Simulation summary

1. Ti at the coincidence interface between Ir(111) and bilayer graphene, 0.83 nm² per solute atom, 13:16 coincidence of surface unit cells, 13.9° in-plane rotation, strain in graphene of -0.5% and -0.5%: r2SCAN+rVV10 (remark: not checked against measurements; an idealized interface, with no sites tried inside the graphene) energy change on moving the solute from a substitutional site in bulk Ir to the most stable segregation site -0.55 eV
2. the aqueous conversion of [Hf(C6H5O7)(H2O)5]⁺ (square antiprismatic, singlet, ligand bound by 1 alcohol O and 2 carboxyl O, protonated at carboxyl O) to [Hf(C6H5O7)(H2O)4]⁺ (capped trigonal prismatic, singlet, ligand bound by 1 alcohol O and 2 carboxyl O, protonated at carboxyl O), balanced by liquid water; ligand, in any protonation state: citrate: r2SCAN-D4/SMD//B3LYP-D4 with no outer waters (remark: not checked against measurements) standard-state Gibbs free energy change (25 °C) 5.0 kJ mol⁻¹
3. CH3 adsorbed on Mo(110) precovered with 1.1 PhMe per nm², surface cell area 1.75 nm²: RPBE//rev-vdW-DF2 (remark: the same calculation in rev-vdW-DF2 missed its lab check on clean surfaces; the clean surface's cell may differ in width) adsorption energy relative to that on the clean surface (positive = destabilized) 0.05 eV
4. magnesium oxide (MgO), hydrogen at an interstitial site ($\mathrm{H_{i}}$), charge state +1: r2SCAN + T-matrix (remark: not checked against measurements; the defect's scattering is probably a little low; a charged defect's resonance can depend on the cell's size) lowest resonance frequency in phonon scattering from the phase shifts, including broad resonances 6.5 THz
5. bixbyite indium oxide, fluorine-vacancy pair (FO–VIn), indium site having 6 oxygen neighbours, mean distance 2.19 Å, excess of spin-up over spin-down worth 1 μB at charge -1 and 0 μB at charge -2: HISS + one-dimensional multiphonon theory with HSE06 coupling (remark: one charge is never the lowest (negative U); the host also self-traps holes; from an extrapolated curve; other routes probably dominate; such values missed their lab check badly, and real capture can be far faster) direct nonradiative multiphonon hole capture cross section at T = 300 K, initial charge state -2 2.2e-15 cm²
6. o-hafnium oxide (space group Pca2$_{1}$), magnesium-nitrogen pair (MgHf–NO), charge +2, spin 1/2, on the O site with 3 Hf at a mean 2.10 Å, about C1 symmetry, nucleus: Hf with 6 O at 2.05 to 2.22 Å and 1 N at 2.31 Å, 2.31 Å from the atom with the most spin: HSE06 (remark: the electron may be partly the host's own) net unpaired spin inside the atomic Voronoi polyhedron 0.006 electrons, d-projected spin magnetization within the atom's PAW sphere 0.005 electrons
7. amorphous In-Ga mixed oxide with a molar In-to-Ga ratio of 1:2, Ga atom (bonded to 4 O; 3.50 Å from the defect) at interstitial H (charge -1; as H on metal; nearest metals Ga at 1.5 Å, In at 2.7 Å, Ga at 2.8 Å, Ga at 3.5 Å and Ga at 3.6 Å): HSE06 on r2SCAN geometries (remark: such values missed their lab check; a learned potential made the glass; usually not the lowest form at this charge; includes a lasting rearrangement of the glass) NQCC C_Q for Ga-71 -22.0 MHz
8. magnesium-doped GaSb (F-43m) with a dopant concentration of 2.7×10²⁰ atoms/cm³ (1.56% of the gallium replaced), periodically repeated neutral impurity, at the pure host's r2SCAN+rVV10 lattice constants, SOC not included: r2SCAN (remark: the same calculation in HSE06 missed its lab check) ΔE$_{BM}$ (pristine host, rigid-band model, equal hole density) 0.307 eV, optical effective mass of the undoped host at the same hole concentration in the rigid-band approximation 0.304 m_e, unscreened intraband plasma energy ħω_p of the dopant-free host with the Fermi level rigidly shifted to the same hole density 1.12 eV
9. H elimination from adsorbed SiH$_{2}$Cl$_{2}$ to adsorbed SiHCl$_{2}$ on Si-terminated IrSi(011) (lattice axes b < a < c) carrying 8.9 Cl/nm², surface cell area 1.57 nm²: r2SCAN+rVV10//rev-vdW-DF2 (remark: the same calculation in rev-vdW-DF2 missed its lab check on clean surfaces' barriers; the layer rearranges into a higher form than its reference, and a lower one may exist; an adsorbed state may be short-lived) reverse reaction barrier with respect to separately adsorbed products 1.73 eV
10. tungsten disulfide (WS$_{2}$), W PKA, 2H polytype, bonded to 6 S, 150-atom supercell at 0 K, r2SCAN+rVV10 lattice, recoil along [-1 0.52 0.48 0.11], 36° off a bond direction, passing 0.9 Å from the W atom 3.0 Å ahead, single trajectory at 35.7 eV recoil: r2SCAN molecular dynamics kinetic energy of the primary knock-on atom at 8.61 fs 32.06 eV, kinetic energy of the primary knock-on atom at 12.54 fs 28.42 eV, kinetic energy of the primary knock-on atom at 18.97 fs 22.16 eV, kinetic energy of the primary knock-on atom at 27.6 fs 14.07 eV, kinetic energy of the primary knock-on atom at 42.9 fs 5.05 eV, kinetic energy of the primary knock-on atom at 62.16 fs 3.42 eV
11. theta-alumina, gallium at an interstitial site ($\mathrm{Ga_{i}}$), lowest-energy state along the hop path: PBEsol (remark: a rival form or path lies close; not checked against measurements) V$_{rel}$ (q = +3, E$_{F}$ = VBM) 14.3 Å^3, relaxation volume in charge state +3 with the Fermi level at the conduction band minimum 35.9 Å^3
12. amorphous In-Ga mixed oxide with a molar In-to-Ga ratio of 1:1, O atom (bonded to 1 In and 2 Ga; 3.41 Å from the defect) at an O vacancy (charge 0; the missing O was bonded to 3 Ga; nearest metals Ga at 1.4 Å, Ga at 1.9 Å, Ga at 2.3 Å, In at 3.4 Å and Ga at 3.7 Å): LAK on r2SCAN geometries (remark: such values missed their lab check; a learned potential made the glass) C_Q (e²qQ/h) of ¹⁷O 5.54 MHz